DFT results

Compound & Space group & System & Theory & Remark & Result \\
\hline
an O dangling bond (backed by one Si) near the interface of SiO2 on Si(001) (model 3) & - & 5.3 Å into the amorphous SiO2 from interface 1, total charge 0, reaction: O-H + H′2 → O-H′ + HH′ & r2SCAN meta-GGA & one path at one site in one model; the same calculation in HSE06 missed its lab check & reactant-state energy measured from the neutral passivated site and a gas-phase H$_{2}$ molecule at infinite separation 0.12 eV; transition-state energy E$_{TS}$ referenced to the isolated neutral passivated dangling bond and H$_{2}$(g) 2.88 eV \\
oxidative addition Pt(CH$_{2}$CHCH$_{2}$)$_{2}$(g) + GeH$_{4}$(g) → PtH(CH$_{2}$CHCH$_{2}$)$_{2}$(GeH$_{3}$)(g) & - & - & PW6B95-D3(BJ)//ωB97X-D3(BJ) & the same calculation in ωB97M-V missed its lab check on activation energies & ΔH‡(298 K) relative to separated reactants on the singlet surface 35.0 kJ mol⁻¹ \\
bare (1$\bar{1}$02) surface of α-Al$_{2}$O$_{3}$ & - & etch step *Al + *OH + HF(g) → *Al-F + H2O(g) (HF turning OH into H2O; once the site has reacted with 1 HF), 1.22 nm² supercell & r²SCAN+rVV10 & not checked against measurements & reactant adsorption energy (negative if bound) -1.55 eV; energy of the separated products relative to the separated reactants 1.88 eV; ΔE (separated reactants → adsorbed products) -0.68 eV \\
isolated Sn adatom on clean wurtzite ZnO(10$\bar{1}$0) & - & - & transition-state theory on PBEsol with r²SCAN+rVV10's prefactor & the same calculation in r2SCAN+rVV10 missed its lab check on barriers; the adatom is metastable, as it's lower once it enters or rearranges the surface; assumes that the spin changes freely along the path; the prefactor is assumed, and may be tenfold off & k$_{hop}$ per path along the easiest direction (T = 25 °C) 2.4e+09 s⁻¹; k$_{hop}$ per path along the easiest direction (T = 100 °C) 1.3e+10 s⁻¹; k$_{hop}$ per path along the easiest direction (T = 250 °C) 9.5e+10 s⁻¹; k$_{hop}$ per path along the easiest direction (T = 400 °C) 2.8e+11 s⁻¹ \\
hydroxylated m-HfO$_{2}$($\bar{1}$11) surface (OH coverage: 2.3 nm⁻² terminal, 2.3 nm⁻² bridging) & - & band of the Hf-O stretch of O bonded to Hf and Si (mixed with the antisymmetric Hf-O stretch of O bonded to three Hf and Si; Si-O stretch of O bonded to three Hf and Si; one mode per cell) at the reacting site after the step O-H* + Si(nPr)Cl3 → O-Si(nPr)Cl2* + HCl, 1.3 nm² supercell & rev-vdW-DF2 & the product may have lower forms & average bond length for the stretching mode 2.063 Å \\
Si & - & substitutional Au next to substitutional Se, charge +1, spin 1, about C3v symmetry, nucleus: Si with 4 Si at 2.33 to 2.36 Å, 3.74 Å from the atom with the most spin, mean of 3 alike & DD-PBE0 on HSE06 geometries & the ground state is unsure & net spin within the atom's Voronoi cell 0.009 electrons \\
HCl attack on an InCl$_{2}$(H$_{2}$O)-NHIn(OH)$_{2}$(H$_{2}$O) cluster representing InN with In–N bond rupture in aqueous medium & - & pathway with the new ligand coordinating to the metal first, 3 additional explicit waters, preformed etchant complex at 1 mol/L & ωB97M-V/SMD//B3LYP-D4 & this method missed its lab check; includes the metal's uptake of water; the metal may hold too few waters; forms with a further bridge, which can be much lower, were left out & relative Gibbs energy of the pre-reactive complex (25 °C, separated reactants as zero) -75.2 kJ mol⁻¹; G(TS1) − G(separated reactants) for In–Cl formation at 25 °C -61.4 kJ mol⁻¹; Gibbs free energy change from the separated reactants to the bond-intact intermediate bearing a new non-water ligand on the metal center at 25 °C -82.3 kJ mol⁻¹; free energy at 25 °C of the transition state TS2 for In–N cleavage with 2-fold H transfer relative to the reactants at infinite separation -15.5 kJ mol⁻¹; ΔG of the product complex vs. separated reactants (25 °C) -97.2 kJ mol⁻¹ \\
reaction Ni(dmap)2* → Ni(CH3N(CH3)CH2C(CH3)O)(dmap)* + H* on Ni/Si-terminated NiSi(111) precovered with 3.9 CH3 per nm² & - & 1.54 nm² cell, dmap: 1-dimethylamino-2-propoxide & optB88-vdW//rev-vdW-DF2 & the same calculation in rev-vdW-DF2 missed its lab check on clean surfaces' barriers; the barrier may be far too high, as the path may not begin at the reactant's lowest pose; the layer rearranges into a higher form than its reference, and a lower one may exist; the clean surface was searched harder than the layer; it binds differently on the clean surface & ΔE$_{a}$,app (covered − clean), with gas-phase reference states 3.33 eV \\
an extra Au atom in amorphous HfSiO4 & - & charge -1, Fermi level at mid-gap, mean over cells' lowest sites & HSE06 on r²SCAN geometries & not checked against measurements; a learned potential made the glass & solution energy (atomic Au reference) -0.25 eV \\
non-crystalline In-Ga oxide of metal composition In:Ga = 3:1 & - & In atom (neighbours O at 2.16, 2.17, 2.20, 2.27, 2.33 and 2.33 Å; nearest metal In at 3.31 Å; 2.8 Å from the defect) at interstitial H (charge +1; as a hydroxyl; nearest metals In at 2.7 Å, In at 2.7 Å, In at 2.8 Å, Ga at 3.1 Å and In at 3.5 Å) & HSE06 on r²SCAN geometries & such values missed their lab check, which had only other elements; a learned potential made the glass & QCC C_Q for In-115 168 MHz; electric field gradient asymmetry parameter 0.49 \\
Ir & Fm$\bar{3}$m & pair of hydrogen and nitrogen interstitials, supercell of 108 sites, pair distance 3.27 Å, 1 shared host neighbour, H with 6 and N with 4 neighbouring Ir & PBEsol on rescaled r²SCAN geometries & not checked against measurements & E$_{b}$ (positive if bound) -0.043 eV \\
H-covered Ru(0001) (θ = 1 ML, fcc sites) & - & N atom (in C8H23N2Si; bonded to H, 2 C and Si) of reacted SiH2(NEt2)2 (turned into C8H23N2Si (with H from the slab, on Ru)), θ = 0.63 nm⁻² & r²SCAN+rVV10 & other products may be lower & internuclear distance of the nitrogen-hydrogen bond 1.03 Å; internuclear distance of the nitrogen-carbon bond 1.50 Å; internuclear distance of the nitrogen-silicon bond 1.96 Å; vertical position with respect to the top non-H surface atom prior to adsorption 3.2 Å \\